Computed values

According to r2SCAN+rVV10, an orthorhombic LiO(0 0 1) slab [No. 62] (12.3 Å film) has a γ_surf of 1.19 J/m².